Al$_{3}$Cu$_{2}$Sc (P6/mmm, no. 191) was studied in r2SCAN-L, where its volume equals 15.5 Å³/atom. Within HSEsol, PtNiNb (C2/c, no. 15) is found to have a mean density of states in a window of roughly ±0.2 eV centred on E$_{F}$ of 0.503 states/eV per atom. Measurements on Al0.5In0.5N (alloy, wurtzite, P63mc) find an optical gap of 2.56 eV (film, sputtered on sapphire, degenerate n-type 10^20-10^21 cm-3, Burstein-Moss shifted). Within DFT-HSE06, ordered Al$_{0.5}$In$_{0.5}$N (P$\bar{4}$m2, no. 115) (+3% uniaxial strain along [100]) is found to have a calculated minimum direct energy gap of 2.133 eV. Within PET-OMat-S (machine-learned potential), Zn$_{4}$SnSe$_{5}$ (Imm2, no. 44) is found to have a ΔE$_{f}$ of -0.58 eV/atom.